Relaxed structures from a DFT study of Cl on O's site next to Cl on O's site in Cu2O (Pn-3m)

They can include metastable forms, forms that only their symmetry keeps from distorting, and reference structures, such as a clean host or a free molecule. Many lattices were held, and may come from another functional. Learned potentials proposed many of the starting structures, and made any amorphous part.

A supercell with the defect (2 Cl, 80 Cu and 38 O atoms), relaxed in r2SCAN:
120
Lattice="-8.494 4.247 8.494 8.494 -8.494 4.247 8.494 4.247 8.494" pbc="T T T"
Cu 2.076 -0.046 2.011
O 3.191 -1.044 3.112
Cu 0.016 -0.035 4.11
Cu 6.466 -6.429 4.21
Cu 2.197 -2.152 4.21
Cu 4.245 0.017 4.19
Cu 4.373 -4.378 4.335
O 1.033 1.042 5.216
O 5.267 1.103 5.26
O -3.3 1.203 5.31
O 5.313 -3.165 5.357
Cu -2.089 0.158 6.224
Cu 8.475 -6.423 6.295
Cu 0.18 -2.125 6.291
Cu 2.117 -0.007 6.3
Cu -0.028 2.121 6.287
Cu 6.414 -4.241 6.378
Cu 4.215 -2.104 6.393
Cu 8.456 -2.04 6.41
Cu 6.307 0.045 6.373
Cu 3.924 1.895 6.388
Cu -4.399 2.241 6.382
O -0.836 -0.847 7.134
O 7.485 -5.328 7.417
O 3.076 -1.106 7.444
O -1.082 3.157 7.408
O -5.55 3.305 7.357
O 7.469 -0.897 7.482
O 2.908 3.053 7.552
Cl 8.159 2.44 8.19
Cu 10.693 -2.078 8.433
Cu 6.348 -6.325 8.48
Cu 10.646 -6.347 8.489
Cu 8.557 -4.255 8.471
Cu 6.424 -2.033 8.491
Cu 4.168 -0.08 8.523
Cu 0.08 -0.035 8.505
Cu -2.116 2.104 8.507
Cu 5.833 2.144 8.452
Cu -0.085 4.226 8.543
Cu 4.214 -4.2 8.55
Cu 2.135 -2.262 8.635
Cu 8.726 -0.166 8.674
Cu 1.92 2.013 8.652
Cu 3.944 4.167 8.752
O 9.648 -3.181 9.503
O 5.355 -3.135 9.524
O -3.103 1.004 9.603
O 5.211 0.89 9.701
O 9.899 0.835 9.764
O 0.973 0.927 9.786
Cu 2.108 -3.937 10.343
Cu 0.409 -2.039 10.305
Cu 12.883 -2.051 10.446
Cu 6.376 -4.239 10.599
Cu 4.215 -2.166 10.603
Cu 8.562 -2.167 10.604
Cu -2.016 -0.092 10.627
Cu -4.203 2.113 10.593
Cu -2.18 4.249 10.626
Cu 6.348 4.196 10.593
Cu 10.494 -4.329 10.666
Cu 2.14 -0.129 10.728
Cu 6.391 -0.103 10.701
Cu 4.193 2.062 10.705
Cu 2.063 4.228 10.67
Cu 10.882 -0.252 10.828
Cu 8.74 1.902 10.794
Cu -0.065 2.099 10.761
Cl 14.104 -4.812 11.155
O 7.498 3.092 11.539
O -0.892 -1.221 11.568
O 7.492 -1.165 11.731
O 3.139 3.169 11.747
O -1.085 3.269 11.745
O 3.268 -1.118 11.795
O 11.904 -1.37 11.86
Cu 0.165 -3.824 11.966
Cu 4.106 -4.247 12.688
Cu -0.008 -0.08 12.735
Cu 6.443 2.104 12.674
Cu 10.658 -2.313 12.844
Cu 2.104 -2.181 12.767
Cu 6.373 -2.194 12.772
Cu 8.574 -0.078 12.757
Cu 4.336 -0.01 12.81
Cu 2.06 2.122 12.817
Cu -2.138 2.174 12.793
Cu 4.183 4.297 12.771
Cu -0.073 4.389 12.815
Cu 2.072 6.406 12.812
O 0.947 -3.288 13.682
O 5.226 -3.239 13.769
O 13.804 -3.206 13.775
O 9.696 0.968 13.792
O 0.958 1.055 13.844
O 5.404 1.103 13.819
O 9.425 -3.199 13.903
O 0.907 5.492 13.91
Cu 0.171 7.213 14.471
Cu 4.282 2.222 14.788
Cu 12.807 -2.154 14.903
Cu 4.234 -2.113 14.852
Cu 2.092 0.02 14.879
Cu 6.48 0.067 14.919
Cu 2.046 4.4 14.875
Cu 8.462 -2.051 14.983
Cu 10.683 -0.024 14.973
O 3.187 3.295 15.827
O 3.214 -1.012 15.929
O 11.737 -1.124 16
O 7.557 -0.879 16.087
Cu 6.509 2.395 16.641
Cu 4.313 0.216 16.764
Cu 8.891 0.346 16.897
Cu 4.28 4.305 16.941
Cu 6.41 -2.045 17
Cu 2.353 6.262 17.103
O 5.427 1.372 17.666
Cu 7.113 0.619 18.52
